Computed values

1. C13H14N2O3S [P-1]: r²SCAN+rVV10 elastic constant (C11) 33.9 GPa, elastic constant (C12) 12.8 GPa, elastic constant (C13) 10.5 GPa, elastic constant (C22) 19.5 GPa, elastic constant (C23) 8.1 GPa, elastic constant (C33) 22.0 GPa
2. orthorhombic intermetallic Ni5Al [Cmmm]: r²SCAN elastic constant (C11) 283 GPa, elastic constant (C12) 168 GPa, elastic constant (C13) 165 GPa, elastic constant (C22) 282 GPa, elastic constant (C23) 170 GPa, elastic constant (C33) 277 GPa
3. monoclinic NaGeNbO5 [P21/c]: r²SCAN elastic constant (C46) 14.3 GPa
4. cubic francium chloride [Pm-3m]: r²SCAN+rVV10 elastic constant (C11) 39.5 GPa, elastic constant (C12) 11.6 GPa, elastic constant (C44) 11.6 GPa